Computed values

Cs$_4$CdGa$_{12}$Sb$_6$P$_4$ [Cm] by strained cells' stresses (r2SCAN) => longitudinal elastic constant supplied to AMSET 103 GPa